Computed values

ScAu2Ge (scandium gold germanide) (space group Cmcm) was studied in r²SCAN, where its absorption of a small sphere in water (400 to 700 nm) equals 12 μm²/μm³ and its absorption of a small sphere in water (700 to 1350 nm) equals 4.2 μm²/μm³.
La8CuAg2 (space group C2/m) was studied in r²SCAN, where its absorption of a small sphere in water (400 to 700 nm) equals 19 μm²/μm³ and its absorption of a small sphere in water (700 to 1350 nm) equals 3.8 μm²/μm³.
TaFe5 intermetallic (space group F-43m) was studied in r²SCAN, where its absorption of a small sphere in water (400 to 700 nm) equals 13 μm²/μm³ and its absorption of a small sphere in water (700 to 1350 nm) equals 3.6 μm²/μm³.
Within r²SCAN, Ag2AuBi intermetallic (space group P4/mmm) is found to have an absorption of a small sphere in water (400 to 700 nm) of 20 μm²/μm³ and an absorption of a small sphere in water (700 to 1350 nm) of 3.4 μm²/μm³.
TiFeRh4Zn2 intermetallic (space group P4/mmm) was studied in r²SCAN, where its absorption of a small sphere in water (400 to 700 nm) equals 8.6 μm²/μm³ and its absorption of a small sphere in water (700 to 1350 nm) equals 3.4 μm²/μm³.
Mg3Au2Zn2 intermetallic (space group Cmmm) was studied in r²SCAN, where its absorption of a small sphere in water (400 to 700 nm) equals 12 μm²/μm³ and its absorption of a small sphere in water (700 to 1350 nm) equals 1.9 μm²/μm³.
BaAuZn2 intermetallic (space group Cmcm) was studied in r²SCAN, where its absorption of a small sphere in water (400 to 700 nm) equals 23 μm²/μm³ and its absorption of a small sphere in water (700 to 1350 nm) equals 5.7 μm²/μm³.
Nb5PdAu4 intermetallic (space group P4/mmm) was studied in r²SCAN, where its absorption of a small sphere in water (400 to 700 nm) equals 16 μm²/μm³ and its absorption of a small sphere in water (700 to 1350 nm) equals 4.5 μm²/μm³.
Within r²SCAN, TiVCP (space group P-3m1) is found to have an absorption of a small sphere in water (400 to 700 nm) of 14 μm²/μm³ and an absorption of a small sphere in water (700 to 1350 nm) of 4.8 μm²/μm³.
Within r²SCAN, TbRu3B2 (terbium ruthenium boride) (space group P6/mmm) is found to have an absorption of a small sphere in water (400 to 700 nm) of 17 μm²/μm³ and an absorption of a small sphere in water (700 to 1350 nm) of 4.5 μm²/μm³.
Within r²SCAN, Ni4RhGa5 intermetallic (space group P4/mmm) is found to have an absorption of a small sphere in water (400 to 700 nm) of 21 μm²/μm³ and an absorption of a small sphere in water (700 to 1350 nm) of 8.6 μm²/μm³.
Within r²SCAN, SrRhSn3 intermetallic (space group I4mm) is found to have an absorption of a small sphere in water (400 to 700 nm) of 18 μm²/μm³ and an absorption of a small sphere in water (700 to 1350 nm) of 5.0 μm²/μm³.
CaCuZnGe2 (space group I-4m2) was studied in r²SCAN, where its absorption of a small sphere in water (400 to 700 nm) equals 11 μm²/μm³ and its absorption of a small sphere in water (700 to 1350 nm) equals 9.0 μm²/μm³.
Within r²SCAN, Mn2Fe7 intermetallic (space group P-3m1) is found to have an absorption of a small sphere in water (400 to 700 nm) of 17 μm²/μm³ and an absorption of a small sphere in water (700 to 1350 nm) of 7.4 μm²/μm³.
Within r²SCAN, Pd8AlSn2 (space group Immm) is found to have an absorption of a small sphere in water (400 to 700 nm) of 20 μm²/μm³ and an absorption of a small sphere in water (700 to 1350 nm) of 4.5 μm²/μm³.
Within r²SCAN, Ca2AgZn5 intermetallic (space group Cmcm) is found to have an absorption of a small sphere in water (400 to 700 nm) of 21 μm²/μm³ and an absorption of a small sphere in water (700 to 1350 nm) of 3.1 μm²/μm³.